{"compound": "adlayer of atomic Si on Mo/Si-terminated tetragonal MoSi2(110)", "system": "surface cell area 1.25 nm²", "method": "rev-vdW-DF2", "remark": "not checked against measurements", "mean formation energy per adsorbate (0.8 per nm², against SiH4(g) and H2(g)) [eV]": -0.54, "mean formation energy per adsorbate (2.4 per nm², against SiH4(g) and H2(g)) [eV]": -0.54, "mean formation energy per adsorbate (11.2 per nm², against SiH4(g) and H2(g)) [eV]": -0.44, "mean formation energy per adsorbate (13.6 per nm², against SiH4(g) and H2(g)) [eV]": -0.42}
{"compound": "Mo(321) bearing an acac adlayer", "system": "1.67 nm² cell, acac: acetylacetonate", "method": "r2SCAN+rVV10//rev-vdW-DF2", "remark": "not checked against measurements; a forced packing, past saturation", "mean formation energy per adsorbate (4.2 per nm², against CH4(g), H2O(g) and H2(g)) [eV]": 3.57, "mean formation energy per adsorbate (4.8 per nm², against CH4(g), H2O(g) and H2(g)) [eV]": 4.04, "mean formation energy per adsorbate (5.4 per nm², against CH4(g), H2O(g) and H2(g)) [eV]": 4.63}
{"compound": "atomic Cl adlayer on Al-terminated Al₃Ta(110)", "system": "surface cell area 1.4 nm²", "method": "RPBE//rev-vdW-DF2", "remark": "not checked against measurements; the surface itself rearranges; at best metastable in rev-vdW-DF2; lies above a mixture of thinner and denser layers in rev-vdW-DF2; may be far too high, as forms that rebuild the surface were set aside", "mean formation energy per adsorbate (10.8 per nm², against Cl2(g)) [eV]": -1.51, "mean formation energy per adsorbate (11.5 per nm², against Cl2(g)) [eV]": -1.40}
{"compound": "Al(CH₃)(ads) on Ru(101̄1)", "system": "surface cell area 0.93 nm²", "method": "optB88-vdW//rev-vdW-DF2", "remark": "not checked against measurements", "mean formation energy per adsorbate (9.7 per nm², against Al(s), CH4(g) and H2(g)) [eV]": -1.24, "mean formation energy per adsorbate (10.8 per nm², against Al(s), CH4(g) and H2(g)) [eV]": -1.03}
{"compound": "an adlayer of N(CH3)2 on Si/Ti-terminated Ti5Si3(0001)", "system": "1.44 nm² cell", "method": "r2SCAN+rVV10//rev-vdW-DF2", "remark": "not checked against measurements; a forced packing, past saturation; run without spin, with rev-vdW-DF2's change with spin added", "mean formation energy per adsorbate (6.3 per nm², against CH4(g), NH3(g) and H2(g)) [eV]": 1.68}
{"compound": "IrSi(011) (axes b < a < c), Si-terminated, with an atomic O adlayer", "system": "surface cell area 1.57 nm²", "method": "optB88-vdW//rev-vdW-DF2", "remark": "not checked against measurements; the surface itself rearranges", "mean formation energy per adsorbate (7.6 per nm², against O2(g)) [eV]": -2.64, "mean formation energy per adsorbate (10.2 per nm², against O2(g)) [eV]": -2.57}
{"compound": "CH₃O-covered Ni-terminated δ-Ni₂Si(100), indexed with b < a < c", "system": "surface cell area 1.05 nm²", "method": "r2SCAN+rVV10//rev-vdW-DF2", "remark": "not checked against measurements; the surface itself rearranges", "mean formation energy per adsorbate (8.6 per nm², against CH4(g), H2O(g) and H2(g)) [eV]": 0.67, "mean formation energy per adsorbate (9.6 per nm², against CH4(g), H2O(g) and H2(g)) [eV]": 0.81}
{"compound": "Cp overlayer on the mixed Al/Sc-terminated (111) face of Al₃Sc", "system": "surface cell area 1.16 nm²", "method": "r2SCAN+rVV10//rev-vdW-DF2", "remark": "not checked against measurements; the surface itself rearranges", "mean formation energy per adsorbate (3.4 per nm², against CH4(g) and H2(g)) [eV]": 5.39}
{"compound": "an adlayer of OH on N-terminated ε-TaN(10-11)", "system": "1.12 nm² cell", "method": "optB88-vdW//rev-vdW-DF2", "remark": "not checked against measurements", "mean formation energy per adsorbate (0.9 per nm², against H2O(g) and H2(g)) [eV]": -2.21, "mean formation energy per adsorbate (3.6 per nm², against H2O(g) and H2(g)) [eV]": -2.22, "mean formation energy per adsorbate (5.4 per nm², against H2O(g) and H2(g)) [eV]": -2.00, "mean formation energy per adsorbate (7.1 per nm², against H2O(g) and H2(g)) [eV]": -1.91, "mean formation energy per adsorbate (8.9 per nm², against H2O(g) and H2(g)) [eV]": -1.81, "mean formation energy per adsorbate (10.7 per nm², against H2O(g) and H2(g)) [eV]": -1.65}
{"compound": "adlayer of Cp on Ir(211)", "system": "surface cell area 1.82 nm²", "method": "rev-vdW-DF2", "remark": "not checked against measurements", "mean formation energy per adsorbate (0.5 per nm², against CH4(g) and H2(g)) [eV]": 3.14, "mean formation energy per adsorbate (1.1 per nm², against CH4(g) and H2(g)) [eV]": 3.17, "mean formation energy per adsorbate (1.6 per nm², against CH4(g) and H2(g)) [eV]": 3.32, "mean formation energy per adsorbate (2.2 per nm², against CH4(g) and H2(g)) [eV]": 3.41, "mean formation energy per adsorbate (2.7 per nm², against CH4(g) and H2(g)) [eV]": 3.69, "mean formation energy per adsorbate (3.3 per nm², against CH4(g) and H2(g)) [eV]": 4.01}
{"compound": "an adlayer of SiH on Rh(211)", "system": "1.07 nm² cell", "method": "rev-vdW-DF2", "mean formation energy per adsorbate (0.9 per nm², against SiH4(g) and H2(g)) [eV]": -2.67, "mean formation energy per adsorbate (3.7 per nm², against SiH4(g) and H2(g)) [eV]": -2.58, "mean formation energy per adsorbate (5.6 per nm², against SiH4(g) and H2(g)) [eV]": -2.39, "mean formation energy per adsorbate (7.5 per nm², against SiH4(g) and H2(g)) [eV]": -2.21, "mean formation energy per adsorbate (9.4 per nm², against SiH4(g) and H2(g)) [eV]": -2.10, "mean formation energy per adsorbate (11.2 per nm², against SiH4(g) and H2(g)) [eV]": -1.97}
{"compound": "an adlayer of ScCp on Sc/Si-terminated ScSi(010) (axes c < a < b)", "system": "1.16 nm² cell", "method": "RPBE//rev-vdW-DF2", "remark": "not checked against measurements", "mean formation energy per adsorbate (0.9 per nm², against Sc(s), CH4(g) and H2(g)) [eV]": 5.86, "mean formation energy per adsorbate (3.4 per nm², against Sc(s), CH4(g) and H2(g)) [eV]": 5.45, "mean formation energy per adsorbate (4.3 per nm², against Sc(s), CH4(g) and H2(g)) [eV]": 5.66}
{"compound": "CH₃C-covered Si-terminated Mo₅Si₃(110)", "system": "surface cell area 1.01 nm²", "method": "r2SCAN+rVV10//rev-vdW-DF2", "remark": "not checked against measurements; at best metastable in rev-vdW-DF2", "mean formation energy per adsorbate (9.0 per nm², against CH4(g) and H2(g)) [eV]": 2.06}
{"compound": "an adlayer of Cp on Al/Ni-terminated NiAl(110)", "system": "1.64 nm² cell", "method": "rev-vdW-DF2", "remark": "not checked against measurements; lies above a mixture of thinner and denser layers in rev-vdW-DF2", "mean formation energy per adsorbate (3.7 per nm², against CH4(g) and H2(g)) [eV]": 5.75}
{"compound": "BH(ads) on Pt(111)", "system": "surface cell area 1.29 nm²", "method": "RPBE//rev-vdW-DF2", "mean formation energy per adsorbate (0.8 per nm², against BH3(g) and H2(g)) [eV]": -2.02, "mean formation energy per adsorbate (2.3 per nm², against BH3(g) and H2(g)) [eV]": -1.98, "mean formation energy per adsorbate (4.7 per nm², against BH3(g) and H2(g)) [eV]": -1.89, "mean formation energy per adsorbate (7.0 per nm², against BH3(g) and H2(g)) [eV]": -1.80, "mean formation energy per adsorbate (9.3 per nm², against BH3(g) and H2(g)) [eV]": -1.68, "mean formation energy per adsorbate (11.7 per nm², against BH3(g) and H2(g)) [eV]": -1.55}
{"compound": "atomic Si on the Si-terminated Mo₃Si(110) surface", "system": "surface cell area 1.35 nm²", "method": "rev-vdW-DF2", "remark": "not checked against measurements", "mean formation energy per adsorbate (0.7 per nm², against SiH4(g) and H2(g)) [eV]": -0.57, "mean formation energy per adsorbate (3.0 per nm², against SiH4(g) and H2(g)) [eV]": -0.58, "mean formation energy per adsorbate (5.9 per nm², against SiH4(g) and H2(g)) [eV]": -0.55, "mean formation energy per adsorbate (8.9 per nm², against SiH4(g) and H2(g)) [eV]": -0.42, "mean formation energy per adsorbate (11.8 per nm², against SiH4(g) and H2(g)) [eV]": -0.33, "mean formation energy per adsorbate (14.8 per nm², against SiH4(g) and H2(g)) [eV]": -0.25}
{"compound": "layer of Al adatoms on the Al/Co-terminated (110) surface of CoAl", "system": "surface cell area 0.91 nm²", "method": "optB88-vdW//rev-vdW-DF2", "remark": "not checked against measurements", "mean formation energy per adsorbate (14.3 per nm², against Al(s)) [eV]": -0.52, "mean formation energy per adsorbate (15.4 per nm², against Al(s)) [eV]": -0.45}
{"compound": "acetylacetonate (acac) adlayer on Co/Si-terminated CoSi₂(110)", "system": "1.62 nm² cell, acac: acetylacetonate", "method": "rev-vdW-DF2", "remark": "not checked against measurements", "mean formation energy per adsorbate (0.6 per nm², against CH4(g), H2O(g) and H2(g)) [eV]": 3.68, "mean formation energy per adsorbate (1.2 per nm², against CH4(g), H2O(g) and H2(g)) [eV]": 3.64, "mean formation energy per adsorbate (1.9 per nm², against CH4(g), H2O(g) and H2(g)) [eV]": 3.71, "mean formation energy per adsorbate (2.5 per nm², against CH4(g), H2O(g) and H2(g)) [eV]": 3.85, "mean formation energy per adsorbate (3.1 per nm², against CH4(g), H2O(g) and H2(g)) [eV]": 4.23, "mean formation energy per adsorbate (3.7 per nm², against CH4(g), H2O(g) and H2(g)) [eV]": 4.51}
{"compound": "SiCl overlayer on the Si-terminated (011) face of PtSi (b < a < c axis setting)", "system": "surface cell area 1.58 nm²", "method": "optB88-vdW//rev-vdW-DF2", "remark": "not checked against measurements; the surface itself rearranges", "mean formation energy per adsorbate (7.6 per nm², against SiH4(g), HCl(g) and H2(g)) [eV]": -1.30}
{"compound": "C5H4Et adsorbed on Co(0001)", "system": "surface cell area 1.33 nm²", "method": "RPBE//rev-vdW-DF2", "remark": "not checked against measurements", "mean formation energy per adsorbate (0.8 per nm², against CH4(g) and H2(g)) [eV]": 7.96, "mean formation energy per adsorbate (1.5 per nm², against CH4(g) and H2(g)) [eV]": 8.10, "mean formation energy per adsorbate (2.3 per nm², against CH4(g) and H2(g)) [eV]": 8.15, "mean formation energy per adsorbate (3.0 per nm², against CH4(g) and H2(g)) [eV]": 8.56, "mean formation energy per adsorbate (3.8 per nm², against CH4(g) and H2(g)) [eV]": 8.99}
{"compound": "atomic Cl adlayer on Al/Ru-terminated RuAl(110)", "system": "surface cell area 1.01 nm²", "method": "RPBE//rev-vdW-DF2", "remark": "not checked against measurements; at best metastable in rev-vdW-DF2; a forced packing, past saturation; lies above a mixture of thinner and denser layers in rev-vdW-DF2", "mean formation energy per adsorbate (12.8 per nm², against Cl2(g)) [eV]": -0.81}
{"compound": "N(CH₃)₂-covered Si-terminated HfSi(210) surface (cell axes b < c < a)", "system": "surface cell area 1.07 nm²", "method": "r2SCAN+rVV10//rev-vdW-DF2", "remark": "not checked against measurements; the surface itself rearranges; a forced packing, past saturation", "mean formation energy per adsorbate (7.5 per nm², against CH4(g), NH3(g) and H2(g)) [eV]": 2.74}
{"compound": "an adlayer of atomic C on Si-terminated ZrSi2(021) (axes c < a < b)", "system": "0.92 nm² cell", "method": "r2SCAN+rVV10//rev-vdW-DF2", "remark": "not checked against measurements; the surface itself rearranges; lies above a mixture of thinner and denser layers in rev-vdW-DF2", "mean formation energy per adsorbate (6.6 per nm², against CH4(g) and H2(g)) [eV]": 2.07}
{"compound": "Ti adatom layer on TiN(100) terminated by both N and Ti atoms", "system": "surface cell area 1.07 nm²", "method": "r2SCAN+rVV10//rev-vdW-DF2", "remark": "not checked against measurements; lies above a mixture of thinner and denser layers in rev-vdW-DF2", "mean formation energy per adsorbate (3.7 per nm², against Ti(s)) [eV]": 0.93, "mean formation energy per adsorbate (5.6 per nm², against Ti(s)) [eV]": 0.72}